Simulation summary

When KLiO8I2 (R-3m) is calculated with MACE-MPA-0 (machine-learned potential), the volume is 17.7 Å³ per atom.